First-principles data

intermetallic CrNi5 (110) (space group P4/mmm, #123), 8.6 Å film
functional: SevenNet-l3i5 (machine-learned potential)
surface energy σ: 2.32 J/m2